{"compound": "V_O defect in the interface region of a-HfO2 on a-In3GaZn2O8", "system": "0.1 Å into the amorphous HfO2 from interface 1, total charge +2, reaction: H in the O vacancy + H on a nearby anion → the vacancy + H2", "method": "HISS", "remark": "one path at one site in one model; not checked against measurements", "forward barrier height [eV]": 0.61}
{"compound": "Si dangling bond back-bonded to two Si and one O near the SiO2/Si(001) interface", "system": "1.2 Å into the Si from interface 1, total charge 0, reaction: Si-H → H in one of that atom's back bonds", "method": "DFT-r2SCAN", "remark": "one path at one site in one model; the same calculation in HSE06 missed its lab check", "forward barrier height [eV]": 2.00, "Ea,rev [eV]": 0.09, "reaction energy [eV]": 1.92}
{"compound": "Si dangling bond with two Ge back bonds and one O back bond near the interface between a HfO2/SiO2 stack and Si0.75Ge0.25(001) strained to the Si lattice constant", "system": "0.4 Å into the Si0.75Ge0.25 from interface 4, the lower (001) face of Si0.75Ge0.25 against SiO2, total charge 0, reaction: Si• + H2 → Si-H + H", "method": "HISS", "remark": "one path at one site in one model; the released atom ends up bonded, not free; the same calculation in HSE06 missed its lab check", "forward barrier height [eV]": 0.99}
{"compound": "an O vacancy near the interface of HfO2/SiO2 on Si(001)", "system": "0.3 Å into the Si from interface 1, the upper (001) face of Si against SiO2, total charge 0, reaction: Si-Si + H2 → Si-H + H-Si", "method": "DFT-r2SCAN", "remark": "one path at one site in one model; not checked against measurements", "forward barrier height [eV]": 2.35, "Ea,rev [eV]": 1.47, "reaction energy [eV]": 0.88}
{"compound": "near-interface V_N, Si3N4 on the polar faces of GaN", "system": "1.4 Å into the amorphous Si3N4 from interface 2, the N face, (000-1), of GaN against Si3N4, total charge +1, reaction: the N vacancy + H2 → 2 H on its cations", "method": "DFT-HSE06", "remark": "one path at one site in one model; the bonds that change differ from those named; the reactants have a lower arrangement; not checked against measurements", "forward barrier height [eV]": 0.81, "reaction energy [eV]": -0.36}
{"compound": "an O vacancy near the interface of amorphous ZrO2 on amorphous Al2O3", "system": "0.1 Å into the amorphous Al2O3 from interface 1, total charge 0, reaction: the O vacancy + H2 → 2 H on its cations", "method": "DFT-HSE06", "remark": "one path at one site in one model; the start was held apart, and is no minimum; the H2 is bound to the site; a doubtful saddle; no saddle lies above both ends; not checked against measurements", "forward barrier height [eV]": 0.00}
{"compound": "dangling bond on a Ge atom bound to three Si atoms in the vicinity of the unstrained Si0.75Ge0.25(001)–SiO2 interface", "system": "0.5 Å into the Si0.75Ge0.25 from interface 2, total charge 0, reaction: Ge• + H2 → Ge-H + H", "method": "LC-ωPBE", "remark": "one path at one site in one model; the same calculation in HSE06 missed its lab check", "forward barrier height [eV]": 1.29}
{"compound": "near-interface V_N, Si3N4 on the polar faces of Al0.25Ga0.75N", "system": "1.5 Å into the amorphous Si3N4 from interface 1, the metal face, (0001), of Al0.25Ga0.75N against Si3N4, total charge +2, reaction: H in the N vacancy → the vacancy + H on a nearby anion", "method": "DFT-HSE06", "remark": "one path at one site in one model; not checked against measurements", "forward barrier height [eV]": 1.53, "Ea,rev [eV]": 2.40, "reaction energy [eV]": -0.87}
{"compound": "•C≡Si3 defect near the interface of SiO2 on polar-face 4H-SiC in model 2", "system": "0.8 Å into the 4H-SiC from interface 2, the C face, (000-1), of 4H-SiC against SiO2, total charge 0, reaction: C• + H2 → C-H + H", "method": "DFT-HSE06", "remark": "one path at one site in one model; this method missed its lab check", "forward barrier height [eV]": 0.94, "Ea,rev [eV]": 0.76, "reaction energy [eV]": 0.17}
{"compound": "V_O defect in the interface region of a-SiO2 on a-InGaZnO4", "system": "2.2 Å into the amorphous InGaZnO4 from interface 2, total charge +1, reaction: H in the O vacancy → the vacancy + H on a nearby anion", "method": "DFT-HSE06", "remark": "one path at one site in one model; not checked against measurements", "forward barrier height [eV]": 1.29}
{"compound": "regular hafnium-oxygen bond near the interface of amorphous HfO2 on amorphous InGa3Zn2O8", "system": "3.0 Å into the amorphous HfO2 from interface 1, total charge 0, reaction: Hf-O + H2O → Hf-OH + H-O", "method": "DFT-HSE06", "remark": "one path at one site in one model; a route with other bond changes is lower; an end point may not be fully relaxed; may include a change elsewhere in the stack; the path dips below its start; the reactants have a lower arrangement; not checked against measurements", "forward barrier height [eV]": 1.01}
{"compound": "near-interface regular Si-Si bond in Si4O5N2 on Si(001)", "system": "1.0 Å into the Si from interface 1, total charge 0, reaction: Si-Si + HF → Si-F + H-Si", "method": "RPBE", "remark": "one path at one site in one model; not checked against measurements", "forward barrier height [eV]": 1.38, "Ea,rev [eV]": 1.65, "reaction energy [eV]": -0.27}
{"compound": "regular aluminum-oxygen bond near the interface of amorphous Al2O3 on amorphous SiO2", "system": "0.6 Å into the amorphous Al2O3 from interface 1, total charge 0, reaction: Al-O + H2 → Al-H + H-O", "method": "RPBE", "remark": "one path at one site in one model; not checked against measurements", "forward barrier height [eV]": 1.95, "Ea,rev [eV]": 0.82, "reaction energy [eV]": 1.13}
{"compound": "As_2O≡Ga• centre near the interface of Al2O3 on Ga-terminated GaAs(001)", "system": "0.8 Å into the GaAs from interface 1, the upper cation-terminated (001) face of GaAs against Al2O3, total charge 0, reaction: Ga-H → bare Ga + H in a nearby bond", "method": "DFT-r2SCAN", "remark": "one path at one site in one model; the bonds that change differ from those named; a higher saddle may be missing; not checked against measurements", "forward barrier height [eV]": 2.15, "Ea,rev [eV]": 0.69}
{"compound": "V_O defect in the interface region of a-Al2O3 on a-In3GaZn2O8", "system": "5.1 Å into the amorphous Al2O3 from interface 2, total charge 0, reaction: the O vacancy + H2 → 2 H on its cations", "method": "DFT-r2SCAN", "remark": "one path at one site in one model; not checked against measurements", "forward barrier height [eV]": 0.90, "Ea,rev [eV]": 1.60, "reaction energy [eV]": -0.69}
{"compound": "As dangling bond backed by one As atom, one Ga atom and one In atom near the Al2O3 interface with the As-terminated (001) face of In0.5Ga0.5As", "system": "1.3 Å into the In0.5Ga0.5As from interface 1, the upper As-terminated (001) face of In0.5Ga0.5As against Al2O3, total charge +1, reaction: As-H + H on an anion → bare As + H2", "method": "DFT-HSE06", "remark": "one path at one site in one model; the reactants have a lower arrangement; not checked against measurements", "forward barrier height [eV]": 0.95, "reaction energy [eV]": -0.25}
{"compound": "a Ge dangling bond (backed by two Ge and one O) near the interface of GeO2 on Ge(001)", "system": "0.9 Å into the Ge from interface 1, total charge 0, reaction: Ge-H + H′2 → Ge-H′ + HH′", "method": "RPBE", "remark": "one path at one site in one model; an end point may not be fully relaxed; more than one step, with one saddle converged; not checked against measurements", "forward barrier height [eV]": 2.29}
{"compound": "an O vacancy near the interface of amorphous Al2O3 on amorphous InGaZnO4", "system": "2.4 Å into the amorphous InGaZnO4 from interface 1, total charge 0, reaction: the O vacancy + H2 → 2 H on its cations", "method": "RPBE", "remark": "one path at one site in one model; the H2 is bound to the site; may include a change elsewhere in the stack; the start is hardly a minimum; the reactants have a lower arrangement; not checked against measurements", "forward barrier height [eV]": 0.01, "reaction energy [eV]": -1.38}
{"compound": "threefold-coordinated N with a dangling bond (bonded to three Ga) near the Al2O3/Al0.25Ga0.75N(0001) interface", "system": "1.0 Å into the Al0.25Ga0.75N from interface 2, the N face, (000-1), of Al0.25Ga0.75N against Al2O3, total charge 0, reaction: N• + H2 → N-H + H", "method": "r2SCAN+rVV10", "remark": "one path at one site in one model; a doubtful saddle; no saddle lies above both ends; the start was held apart, and is no minimum; not checked against measurements", "forward barrier height [eV]": 0.00}
{"compound": "near-interface trivalent silicon (two N back bonds, one O back bond), Si2N2O on Si(001)", "system": "3.5 Å into the amorphous Si2N2O from interface 1, total charge 0, reaction: Si-H + H2O → Si-OH + H2", "method": "r2SCAN+rVV10", "remark": "one path at one site in one model; not checked against measurements", "forward barrier height [eV]": 1.64, "Ea,rev [eV]": 1.74, "reaction energy [eV]": -0.11}
{"compound": "Ga dangling bond back-bonded to three N atoms near the interface of SiO2 on the polar faces of Al0.25Ga0.75N", "system": "0.6 Å into the Al0.25Ga0.75N from interface 1, the metal face, (0001), of Al0.25Ga0.75N against SiO2, total charge 0, reaction: Ga• + H2O → Ga-OH + H", "method": "LC-ωPBE", "remark": "one path at one site in one model; the released atom ends up bonded, not free; an end point may not be fully relaxed; may include a change elsewhere in the stack; more than one step, with one saddle converged; the reactants have a lower arrangement; no saddle lies above both ends; not checked against measurements", "forward barrier height [eV]": 1.94}
{"compound": "a regular Si-Si bond near the interface of SiO2 on Si0.5Ge0.5(001) strained to Si", "system": "1.6 Å into the Si0.5Ge0.5 from interface 1, total charge 0, reaction: among the atoms of Si-Si + H2O, a step that breaks Si-Si and O-H and forms Si-O, Si-H and Si-O", "method": "HISS", "remark": "one path at one site in one model; a more direct path may be much lower; not checked against measurements", "forward barrier height [eV]": 2.78, "Ea,rev [eV]": 2.44}
{"compound": "V_O defect in the interface region of a-HfO2 on a-InGaZn4O7", "system": "0.6 Å into the amorphous InGaZn4O7 from interface 1, total charge +1, reaction: H in the O vacancy → the vacancy + H on a nearby anion", "method": "HISS", "remark": "one path at one site in one model; not checked against measurements", "forward barrier height [eV]": 1.15, "Ea,rev [eV]": 0.12, "reaction energy [eV]": 1.03}
{"compound": "V_O defect in the interface region of a-Al2O3 on a-InGaZn4O7", "system": "6.7 Å into the amorphous InGaZn4O7 from interface 2, total charge +2, reaction: H in the O vacancy + H on a nearby anion → the vacancy + H2", "method": "HISS", "remark": "one path at one site in one model; may include a change elsewhere in the stack; not checked against measurements", "forward barrier height [eV]": 1.56, "Ea,rev [eV]": 0.64, "reaction energy [eV]": 0.92}